crystal & space group & system & theory & result \\
\hline
In2Se3S2 & Cm & - & rev-vdW-DF2 & mean electron effective mass 0.19 m_e \\
Sc$_4$HfPd$_5$ & P4/mmm & (101) slab, 12.8 Å thick & HSEsol & density of states within about 0.2 eV of the Fermi level 0.501 states/eV per atom \\